DFT results

compound & space group & system & theory & remark & result \\
\hline
amorphous GeSe & - & reaction Ge-Se + H2 → Ge-H + H-Se of one molecule with one Ge-Se bond, at one 2.53 Å bond picked for a low transition state, with the attacked Ge bonded to 2 Se and 1 Ge, and the leaving Se to 2 Ge at an angle of 99° to the bond & r2SCAN+rVV10 & a learned potential made the glass & ZPE correction to the energy of the reactant complex (relative to the isolated molecule and pristine glass) 0.09 eV; ZPE-corrected minus uncorrected reaction energy (both measured from the free gas and the empty glass) 0.11 eV \\
reaction Al(hfac)Cl2* → Al(hfac)Cl* + Cl* on Al/Cu-terminated θ-CuAl2(101) & - & hfac: hexafluoroacetylacetonate & rev-vdW-DF2 & this method missed its lab check; the surface itself rearranges; an earlier saddle may be higher & activation barrier relative to the adsorbed reactant 0.24 eV \\
SiO2(101) (α-cristobalite, 4.9 single silanols/nm²) & - & band of the O-H stretch of hydrogen-bonded OH bonded to Si (one mode per cell) at the reacting site before the step Zn-O-H* + HfCl4 → Zn-O-HfCl3* + HCl (earlier: ZnMe2 binds at O-H and loses Me as CH4, then H2O replaces the grafted group's Me with OH, releasing CH4), A_cell = 1.6 nm² & r2SCAN+rVV10 & such values missed their lab check in r2SCAN+rVV10; rough for a hydrogen-bonded group & ν_anh (Morse estimate) 2655 1/cm \\
monoclinic HfO2 & - & F-La pair (F_O–La_Hf), charge 0, on the O site with 3 Hf at 2.04 to 2.14 Å, atom: Hf with 6 O at 2.05 to 2.16 Å and 1 F at 2.17 Å, 2.2 Å from the defect & DFT-r2SCAN & - & ground-state q_Bader(Hf) 2.66 e; Δq_Bader(Hf) relative to the pristine bulk 0.01 e \\
reconstructed clean β-Si3N4(0001) & - & one impact of a neutral 35 eV Ar atom, θ = 0°, impact point 0.1 Å from the topmost atom, N, trajectory 0.10 Å from top-level N and 1.47 Å from Si lying 0.6 Å beneath the top, T = 0 K, depth measured downward from the host's top atom, negative above it & r2SCAN molecular dynamics & one trajectory, not a mean & shortest projectile–atom distance in the 32.8 fs snapshot 1.88 Å; shortest projectile–atom distance in the 47.2 fs snapshot 2.12 Å; shortest projectile–atom distance in the 109.6 fs snapshot 2.97 Å; shortest projectile–atom distance in the 154.6 fs snapshot 2.96 Å; shortest projectile–atom distance in the 216 fs snapshot 3.15 Å; shortest projectile–atom distance in the 254.7 fs snapshot 3.82 Å \\
interstitial O near the interface of SiO2 on the polar faces of 4H-SiC & - & 4.9 Å into the 4H-SiC from interface 2, the C face, (000-1), of 4H-SiC against SiO2, bonded to 1 C + 2 Si at charge +2, bonded to 3 Si at charge -2 & DFT-HSE06 & one site in one model; this method missed its lab check & isotropic C-13 hyperfine coupling of the atom with the largest spin density, charge state +1 79.5 MHz \\
amorphous In-Ga oxide (In:Ga = 1:5) & - & Ga atom (bonded to 4 O; 3.85 Å from the defect) at an O vacancy holding two H (charge 0; as two H on metals; the missing O was bonded to 3 Ga; nearest metals Ga at 2.0 Å, Ga at 2.1 Å, Ga at 2.5 Å, Ga at 3.4 Å and In at 3.5 Å) & DFT-r2SCAN & not checked against measurements; a learned potential made the glass; with the core hole its sign may differ & initial-state gallium 1s core-electron binding energy minus its mean value in the film without defects 0.19 eV; initial-state Ga 1s core-level binding energy shift relative to the same atom in the defect-free structure -0.10 eV \\
non-crystalline In–Ga–Zn oxide with [In]:[Ga]:[Zn] = 1:2:1 & - & O atom (bonded to 2 Ga and 1 Zn; 2.82 Å from the defect) at interstitial H (charge -1; as a hydroxyl; nearest metals Ga at 2.2 Å, Zn at 2.4 Å, Zn at 2.5 Å, Ga at 2.5 Å and Zn at 2.6 Å) & HSE06 on r2SCAN geometries & such values missed their lab check; a learned potential made the glass; metals trap two of the electrons, and in HSE06 such forms are almost never as stable as charge +1; includes a lasting rearrangement of the glass & NQCC C_Q for ¹⁷O 5.58 MHz \\
F-43m AlSb containing 2.7×10²⁰ cm⁻³ of Zn_Al defects (1.56% of Al sites) & - & periodically repeated neutral impurity, at the pure host's r2SCAN+rVV10 lattice constants, SOC not included & DFT-r2SCAN & not checked against measurements & shift of the valence band maximum on doping, referenced to the host atomic cores 0.057 eV; valence-band-edge spectral weight after doping 95 %; atom-projected weight of Zn at the valence band edge EV 1.2 %; shift of the conduction band minimum on doping, referenced to the host atomic cores 0.025 eV; CBM spectral weight 99 %; Zn character of the CBM 0.4 % \\
monolayer of WSe2 & - & one impact of a neutral 35 eV Ar atom, incident along the normal, aimed at a point 0.1 Å from the middle of the widest gap between the top atoms, on a line that passes 1.81 Å from Se at the top and 1.94 Å from Se at the top, slab at 0 K, depths below the host's highest atom, negative above it & r2SCAN molecular dynamics & one trajectory, not a mean & substrate kinetic energy Ek at 306 fs 10.57 eV; substrate kinetic energy Ek at 348 fs 9.03 eV \\
alpha-CaF2 & - & O-O pair (O_F–O_F), lowest formation energy configuration for each q & DFT-r2SCAN & not checked against measurements & relaxation volume for q = +1, EF at the VBM 7.3 Å^3; relaxation volume ΔV_rel of the +1 charge state, Fermi energy at the conduction band edge 18.0 Å^3 \\
uncoated beta-Ga2O3(010) & - & ordered monolayer of the phosphonic acid C6H7O3P (R-PO(OH)2 → RPO3H* + H*, R = phenyl, H* on a surface anion) & rev-vdW-DF2 & not checked against measurements; the uncoated surface has a lower, rebuilt form; a small difference, which magnifies errors; at one density or more, protons moved, so the layer isn't quite the equation's product; at one density or more, includes a rearrangement of the surface & differential reaction energy per molecule from 1.46 to 2.91 molecules/nm² (negative = favorable) -3.6 eV; differential reaction energy per molecule from 2.91 to 4.37 molecules/nm² (negative = favorable) -2.2 eV \\
AlN(10-10), with one NH2 on each top Al and one H on each top N & - & band of the symmetric N-H stretch of hydrogen-bonded NH2 bonded to Al (one mode per cell) at the reacting site before the step N-H* + N-Hf(NH2)3* → (N)2Hf(NH2)2* + NH3 (earlier: HfCl4 binds at N-H and loses Cl as HCl, then NH3 replaces the grafted group's Cl with NH2, releasing HCl (three times)), 0.9 nm² cell & rev-vdW-DF2 & - & d_avg of the bonds involved in the stretching mode 1.028 Å \\
SiH4 on Si-terminated TaSi2(10-12) with 6.5 I atoms per nm² preadsorbed & - & lateral cell area: 1.53 nm² & r2SCAN+rVV10//rev-vdW-DF2 & the search may have missed a lower arrangement of the layer; a rough estimate, and no saddle; the path's top lies elsewhere & penetration barrier through the adlayer, relative to the gas-phase molecule 1.29 eV \\
six-coordinate site of α-AlF3(01-12) & - & reaction Al* + F* + SiBr4(g) → AlBr* + SiFBr3(g) at a top Al atom (originally bonded to 6 F), A = 1.92 nm² per surface cell & HSE06-D3(BJ)//r2SCAN+rVV10 & not checked against measurements & ΔE_rxn for the ligand-uptake step -0.16 eV \\
ordered GeSe0.25S0.75 & No. 2 & Pt interstitial, alloy with ordered site occupancies, growth conditions best suited to forming the defect, μ_Pt − μ_Pt(elemental) = -1.48 eV & r2SCAN+rVV10 with HSE06 band edges & a lower state may be missing; an unsure finite-size correction; not checked against measurements & defect formation energy at the valence band maximum (q = +4) 1.61 eV \\